Simulation summary

[Au(C5H7O2)(H2O)] (solvent: water), linear, singlet, ligand bound by 1 C; ligand, in any protonation state: acetylacetonate by B3LYP-D4/C-PCM with no outer waters => interatomic distance from Au to the ligand's C donor atom 2.084 angstrom, Au–Ow bond distance 2.163 angstrom